DFT results

Ge(100)-(2×1), with one H on each dimer atom, etch step (*Ge)2(*GeH)Ge(OCH3) + H2O(g) → (*Ge)2Ge(OCH3)(OH) + *GeH2 (H2O breaking the Ge-Ge dimer bond), 1.28 nm² cell; transition-state theory on HSE06-D3(BJ)//r2SCAN+rVV10 with a ωB97M-V cluster correction (remark: r2SCAN+rVV10 missed its lab check on barriers); log10(r/s⁻¹) for barrier crossing per vacant site from the gas at 1 Torr and 25 °C -14.5; log10(r/s⁻¹) for barrier crossing per vacant site from the gas at 1 Torr and 250 °C -7.1; log10(r/s⁻¹) for barrier crossing per vacant site from the gas at 1 Torr and 600 °C -3.0; log₁₀ of the surface reaction rate constant k (s⁻¹) from the adsorbed state at 25 °C -10.7; log₁₀ of the surface reaction rate constant k (s⁻¹) from the adsorbed state at 250 °C -0.9; log₁₀ of the surface reaction rate constant k (s⁻¹) from the adsorbed state at 600 °C 4.3